First-principles data

| formula | case | theory | remark | ¹¹⁵In quadrupolar coupling constant C_Q [MHz] | EFG asymmetry parameter η |
|---|---|---|---|---|---|
| InGaZnO4 with an amorphous structure | In atom (bonded to 5 O; to 6 O without the defect; 2.51 Å from the defect) at an O vacancy (charge +2; the missing O was bonded to 3 In and 1 Zn; nearest metals In at 2.2 Å, In at 2.4 Å, Zn at 2.5 Å, In at 2.5 Å and Zn at 3.1 Å) | r2SCAN | such values missed their lab check, which had only other elements; a learned potential made the glass | 261 | 0.60 |